Simulation summary

Ru(0001) (clean surface), surface Ru atom (bonded to 9 Ru, and to C and W of the adsorbate; level with the adsorbate-free surface's top heavy atom; one of 2 alike) beside the adsorbed product of the step W(CO)5* → W(CO)4* + CO* (earlier: W(CO)6 dissociates at its bond to CO), surface concentration Γ = 0.99 nm⁻²
functional: r2SCAN ΔSCF on r2SCAN+rVV10 geometries
remark: its lab check passed, but had no case like this; the product may have lower forms
core-level Ru 3d5/2 binding energy (from the Fermi level, calibrated to one measured line): 279.82 eV
core-level Ru 3d5/2 binding-energy shift (relative to the substrate's own line): -0.17 eV
initial-state part of the Ru 3d5/2 shift (relative to the substrate's own line): -0.22 eV
final-state (screening) part of the Ru 3d5/2 shift (relative to the substrate's own line): 0.05 eV

RuAl(110) (clean surface), surface Ru atom (bonded to H, 6 Al and 4 Ru; 0.1 Å above the adsorbate-free surface's top heavy atom; one of 2 alike) beside reacted SiH3(NiPr2) (split into C6H15NSi (on Al and Ru) and 2 × H (on Ru)), surface concentration Γ = 1.00 nm⁻²
functional: r2SCAN ΔSCF on r2SCAN+rVV10 geometries
remark: its lab check passed, but had no case like this; its calibration, in a metal, may not carry over; other products may be lower
core-level Ru 3d5/2 binding energy (from the Fermi level, calibrated to one measured line): 278.66 eV